Task: estimate the DFT-PBEsol result for Na2PbCdCl6 (R3).
Answer: Debye temperature (elastic) 180.0 K

Q: What does DFT-PBEsol give for barium thiosilicate (P21/m)?
A: The Debye temperature (elastic) is 241.5 K.

Q: What does HISS give for ordered NaBa0.5Sr0.5Bi (P-4m2)?
A: The Debye temperature (elastic) is 148.8 K.

Task: estimate the DFT-PBEsol result for ordered Mg0.375Cd0.125Zn0.5Se (P3m1).
Answer: Debye temperature (elastic) 239.7 K

Q: What does DFT-PBEsol give for LaPd2Al (R-3m)?
A: The Debye temperature (elastic) is 252.2 K.

Task: estimate the DFT-PBEsol result for Cs2KMoBrF5 (I4mm).
Answer: Debye temperature (elastic) 165.6 K

Q: What does DFT-PBEsol give for CsRbHgO2 (I4mm)?
A: The Debye temperature (elastic) is 150.3 K.

Task: estimate the DFT-PBEsol result for ordered InP0.625Sb0.375 (Pm).
Answer: Debye temperature (elastic) 239.4 K

Task: estimate the DFT-PBEsol result for Zn2AlBiO6 (R3).
Answer: Debye temperature (elastic) 392.3 K

Q: What does DFT-PBEsol give for Ti2TaWC4 (P2/m)?
A: The Debye temperature (elastic) is 702.7 K.

Q: What does vdW-DF-cx give for Y2ZnIn (P4/mmm)?
A: The Debye temperature (elastic) is 273.4 K.

Task: estimate the DFT (LDA) result for Rb2ZnCl2Br2 (I4/mmm).
Answer: Debye temperature (elastic) 169.5 K

Task: estimate the DFT-PBEsol result for Zr2WIn (P4/mmm).
Answer: Debye temperature (elastic) 282.7 K

Task: estimate the DFT-PBEsol result for CdBe3Te4 (Pmm2).
Answer: Debye temperature (elastic) 267.3 K

Task: estimate the DFT-HSE06 result for GaAlNP (R3m).
Answer: Debye temperature (elastic) 561.4 K

Task: estimate the DFT-PBEsol result for AgLaY (Cmcm).
Answer: Debye temperature (elastic) 209.1 K

Q: What does DFT-PBEsol give for LiPN2 (I-42d)?
A: The Debye temperature (elastic) is 907.0 K.

Task: estimate the DFT-PBEsol result for KLaSe2 (P63/mmc).
Answer: Debye temperature (elastic) 220.2 K

Q: What does DFT-PBEsol give for Na5InO4 (C2/m)?
A: The Debye temperature (elastic) is 370.4 K.

Q: What does DFT-PBEsol give for Ga5N4P (Imm2)?
A: The Debye temperature (elastic) is 556.5 K.

Task: estimate the DFT-PBEsol result for ordered Sr2Sn0.5Ge0.5O4 (C2/m).
Answer: Debye temperature (elastic) 485.3 K

Q: What does DFT-PBEsol give for LaNi2SbC (Cmcm)?
A: The Debye temperature (elastic) is 328.2 K.

Q: What does DFT-PBEsol give for ordered CdS0.4Se0.4Te0.2 (Imm2)?
A: The Debye temperature (elastic) is 187.5 K.

Task: estimate the HISS result for B4CO4 (I-4).
Answer: Debye temperature (elastic) 1508 K